First-principles data

orthorhombic barium lanthanum copper oxide BaLaCuO3 (space group Cmcm), mobile holes (h⁺) by r²SCAN+SOC => Seebeck coefficient at 600 K (doping 1e+18 per cm³) 815 μV/K, Seebeck coefficient at 600 K (doping 1e+19 per cm³) 616 μV/K, Seebeck coefficient at 600 K (doping 1e+20 per cm³) 418 μV/K, Seebeck coefficient at 600 K (doping 1e+21 per cm³) 220 μV/K